Calculated properties

Within HSE06 hybrid DFT, SrLaAg₂Ga₂ (space group P-3m1, #164) (+2.4% [11-20] uniaxial strain, lateral dimensions fixed) (remark: doubtful: it relaxed to a cell whose proportions differ from the given one's by over 8%) is found to have a density of states within about 0.2 eV of the Fermi level of 0.651 states/eV per atom, an energy relative to the unstrained cell of 3.956 meV/atom and a uniaxial stress, positive in tension of 2.127 GPa.

Nb₂Mo₃ (space group C2/m, #12) was studied in BLYP, where its volume equals 17 Å³ per atom.

CdSc3C (space group Pm-3m) was studied in DFT (PBEsol), where its energy of formation equals -0.5 eV per atom.

ordered Mg₀.₂₅Zn₀.₂₅Cd₀.₅Te (space group Cm, #8) (ε_biax = +3% in the (010) plane, all other strains zero) was studied in DFT (PBEsol) (remark: doubtful), where its static permittivity equals 12.

Within PBEsol+SOC, IrNiCu (space group P3m1, #156) (at the lattice parameters of CoNiCu) is found to have a net moment of 0.2 μB per atom.

alpha-titanium (space group P6₃/mmc, #194) (+2% [0001] uniaxial strain, lateral dimensions fixed) was studied in DFT (PBEsol), where its resistivity at 300 K equals 48 μΩ cm. As measured, unstrained Ti (P63/mmc) has a resistivity of 42 μΩ cm (bulk).

Within DFT-LDA, NaLa2TaO6 (space group P21/c) (+2.25% shear strain between [010] and [100]) is found to have a calculated band gap of 4.0 eV.

W₂Ru₅Cu (space group Amm2, #38) was studied in DFT (PBEsol), where its calculated band gap equals 0.0 eV.

Na2YSbO4 (space group P2/m) was studied in vdW-DF2, where its mean electron mass equals 0.46 electron masses.

Sc3FeO (space group Pm-3m) (-0.5% biaxial strain in the (111) plane) was studied in PBEsol+DMFT, where its largest lasting moment of a d shell in the paramagnet equals 1.812 μB, its largest instantaneous moment of a d shell equals 2.378 μB and its mass enhancement of the quasiparticles equals 3.383.

Within HSE06 hybrid DFT, MgLa (space group P4/nmm, #129) is found to have a calculated band gap of 0.0 eV. In experiments on MgLa (Pm-3m), the band gap is 0 eV (a metal, no gap).

Within DFT-LDA, AgInSn (space group P6₃mc, #186) is found to have a calculated band gap of 0.0 eV.

Within optPBE-vdW, CaLaAuCu (space group P3m1, #156) (at the lattice parameters of CaLaIrCu) is found to have a density of states within about 0.2 eV of the Fermi level of 0.944 states/eV per atom and a mean Fermi velocity of 2.503 10⁵ m/s.

Pb₃Ge₅ (space group Amm2, #38) (ε_biax = +0.75% in the (010) plane) was studied in PET-OMat-S (machine-learned potential) (remark: doubtful: it relaxed to a cell whose proportions differ from the given one's by over 8%; without LO-TO splitting), where its top optical phonon equals 240 cm⁻¹.

Within r2SCAN meta-GGA, V₄NiGaC₂ (space group P-6m2, #187) is found to have a density of states within about 0.2 eV of the Fermi level of 0.579 states/eV per atom.

LiAgGa₂S₄ (space group I-42m, #121) was studied in AM05, where its hole mass (harmonic mean over directions) equals 0.880 m_e.